Computed values

cubic CaS(100)/orthorhombic SiSe₂(010), fit 2; r2SCAN+rVV10; interface separation energy: 0.234 J/m2; d_min (film–substrate): 3.20 Å; interface dipole potential: 0.0620 eV
cubic RbCl(100)/cubic CsPbF₃(110), fit 2; r2SCAN+rVV10; interface separation energy: 0.276 J/m2; d_min (film–substrate): 2.74 Å; interface dipole potential: -0.183 eV
Im-3m Fe(110) on Pca21 HfO2(110); r2SCAN+rVV10 (remark: this method failed a lab check: work of separation); interface separation energy: 2.10 J/m2
orthorhombic CaSO₄(010)/monoclinic HfZrO₄(001) [ferroelectric hafnia (100)]; r2SCAN+rVV10; interface separation energy: 0.821 J/m2; d_min (film–substrate): 2.36 Å; interface dipole potential: -0.522 eV
tetragonal Na₂HgO₂(001)/InSe(0001) [P6₃/mmc]; r2SCAN+rVV10; interface separation energy: 0.250 J/m2; d_min (film–substrate): 3.02 Å; interface dipole potential: -0.467 eV
R-3m CdCl2(0001) on P63/m Si3N4(0001); r2SCAN+rVV10; interface separation energy: 0.277 J/m2; d_min (film–substrate): 3.01 Å; interface dipole potential: -0.622 eV
cubic Dy₂O₃(110)/orthorhombic RuSb₂(110); r2SCAN+rVV10; interface separation energy: 0.883 J/m2; d_min (film–substrate): 2.07 Å; interface dipole potential: -1.74 eV
rhombohedral La₄Ti₃O₁₂(10-14)/tetragonal AlInP₂(001) [zincblende (100)]; r2SCAN+rVV10; interface separation energy: 1.05 J/m2; d_min (film–substrate): 2.11 Å; interface dipole potential: -1.29 eV
L21 Co₂FeAl(110)/orthorhombic LaInO₃(100); r2SCAN+rVV10 (remark: this method failed a lab check: work of separation); interface separation energy: 2.08 J/m2
hexagonal PtSb(10-10)/perovskite KMgH₃(100); r2SCAN+rVV10 (remark: this method failed a lab check: work of separation); interface separation energy: 0.550 J/m2
tetragonal PbClF(001)/cubic BaSnO₃(100); r2SCAN+rVV10; interface separation energy: 0.681 J/m2; d_min (film–substrate): 2.64 Å; interface dipole potential: -0.326 eV
hexagonal GaS(0001)/tetragonal PtS(100); r2SCAN+rVV10; interface separation energy: 0.734 J/m2; d_min (film–substrate): 2.46 Å; interface dipole potential: -0.709 eV
cubic LiCl(100)/orthorhombic MgTi₂O₅(110); r2SCAN+rVV10; interface separation energy: 0.577 J/m2; d_min (film–substrate): 1.96 Å; interface dipole potential: -0.0456 eV
perovskite CaSnO₃(010)/cubic ZnS(110); r2SCAN+rVV10; interface separation energy: 1.12 J/m2; d_min (film–substrate): 1.99 Å; interface dipole potential: -0.748 eV
monoclinic Ta₂O₅(100)/hexagonal WS₂(0001); r2SCAN+rVV10; interface separation energy: 0.383 J/m2; d_min (film–substrate): 2.96 Å; interface dipole potential: 0.127 eV
cubic NaF(100)/tetragonal CuAlS₂(101); r2SCAN+rVV10; interface separation energy: 0.582 J/m2; d_min (film–substrate): 1.73 Å; interface dipole potential: -2.47 eV
Pm-3m TbZn(110) on P63mc AlN(11-20); r2SCAN+rVV10 (remark: this method failed a lab check: work of separation); interface separation energy: 1.83 J/m2
P-31m SrSb2O6(10-11) on Pca21 HfO2(110); r2SCAN+rVV10; interface separation energy: 2.07 J/m2; d_min (film–substrate): 1.96 Å; interface dipole potential: 0.913 eV
Ni(001) deposited on SrMoO₄(112); r2SCAN+rVV10 (remark: this method failed a lab check: a work of adhesion's change between two substrates); work of interfacial separation per unit area: 1.11 J/m2; Wad (capped at 2γ_metal): 1.11 J/m2; equilibrium contact angle: 128 °
tetragonal HfSiS(001)/scheelite CaWO₄(101); r2SCAN+rVV10 (remark: this method failed a lab check: work of separation); interface separation energy: 0.346 J/m2
orthorhombic Nb₂C(011)/cubic ScF₃(100); r2SCAN+rVV10 (remark: this method failed a lab check: work of separation); interface separation energy: 1.34 J/m2
cubic RuAl(110)/tetragonal CdGeAs₂(101); r2SCAN+rVV10 (remark: this method failed a lab check: work of separation); interface separation energy: 2.48 J/m2
trigonal MgCl₂(0001)/monoclinic ZnSiO₃(100), fit 3; r2SCAN+rVV10; interface separation energy: 0.338 J/m2; d_min (film–substrate): 2.53 Å; interface dipole potential: -0.676 eV
cubic Ir(100)/fcc Cu(100); r2SCAN+rVV10; interface separation energy: 4.38 J/m2; d_min (film–substrate): 2.41 Å; contact potential difference V_CPD: 1.11 eV